Calculated properties

hybrid DFT (HSE06) run on PtMgBa2O6 (Fm-3m, no. 225) finished: average DOS within approximately ±0.4 eV of the Fermi level = 0.572 states/eV per atom
r2SCAN+SOC run on PtZrGe (P63mc, no. 186), Al dopant on a Ge site (Al_Ge), on 1 of 12 sublattice sites finished: average DOS within approximately ±0.4 eV of the Fermi level = 0.161 states/eV per atom
DFT (PBEsol) run on CuZr5Sb3 (P63/mcm, no. 193), Au dopant on a Cu site (Au_Cu), on 1 of 4 sublattice sites finished: average DOS within approximately ±0.4 eV of the Fermi level = 0.586 states/eV per atom
MS-PBEl run on Sr3Ir4Sn4 (I-42m), neutral H interstitial, 33-atom cell finished: average DOS within approximately ±0.4 eV of the Fermi level = 0.437 states/eV per atom
DFT (PBEsol) run on Sn3Zr5C (P63/mcm, no. 193) finished: average DOS within approximately ±0.4 eV of the Fermi level = 0.551 states/eV per atom
r2SCAN+SOC run on Nb3Rh (Pm-3n) finished: average DOS within approximately ±0.4 eV of the Fermi level = 0.813 states/eV per atom
DFT (r2SCAN) run on Ga4Zn3Ba (P4/mmm, no. 123), neutral Ba vacancy (V_Ba), 32-atom supercell finished: average DOS within approximately ±0.4 eV of the Fermi level = 0.387 states/eV per atom
r2SCAN+D3(BJ) run on Pt8Te7Se (R3m, no. 160) finished: average DOS within approximately ±0.4 eV of the Fermi level = 0.439 states/eV per atom, formation energy referenced to the R-3m phases of PtTe and PtSe = 1.389 meV per atom